Within PBEsol, AuC6 (P6/mmm) (pressure: 6 GPa) is found to have a change in volume of -11.65 %.

Within PBEsol, quartz (SiO2) (P3_221) (pressure: 8 GPa) is found to have a change in volume of -14.96 %.

Within PBE, ordered Sn0.25Si0.25Ge0.5 (P3m1) (pressure: 3 GPa) is found to have a change in volume of -4.657 %.

CuIn2 (P-3m1) (at 1 GPa) was studied in PBEsol, where its change in volume equals -1.545 %.

ordered Sn0.5Ge0.5C7 (P-4m2) (pressure: 4 GPa) was studied in PBE, where its change in volume equals -1.339 %.

VW2HfN2 (P4mm) (pressure: 8 GPa) was studied in LDA, where its change in volume equals -2.335 %.

Within PBEsol, AlIn5P6 (P-4m2) (pressure: 6 GPa) is found to have a change in volume of -7.041 %.

Within rev-vdW-DF2, InLiO2 (P4/mmm) (pressure: 20 GPa) is found to have a change in volume of -10.80 %.

MoZrK2O6 (P4/mmm) (pressure: 4 GPa) was studied in r2SCAN, where its change in volume equals -2.319 %.

Within r2SCAN, BiTlS2 (R-3m) (pressure: 1 GPa) is found to have a change in volume of -2.065 %.

Within PBE+D3(BJ), Janus SnSSe (P3m1) (at 1.5 GPa) is found to have a change in volume of -4.275 %.

Al2NiCo (P4/mmm) (pressure: 6 GPa) was studied in PBEsol, where its change in volume equals -3.037 %.

SnSiNSb (P3m1) (at 6 GPa) was studied in rev-vdW-DF2, where its change in volume equals -14.01 %.

rhombohedral FeLaO3 (R-3c) (pressure: 2 GPa) was studied in PBEsol, where its change in volume equals -1.085 %.

AlRuLa2O6 (P4/mmm) (pressure: 16 GPa) was studied in LDA, where its change in volume equals -5.958 %.

SbNbP2Cl2 (P-6m2) (pressure: 0.5 GPa) was studied in PBE+D3(BJ), where its change in volume equals -1.606 %.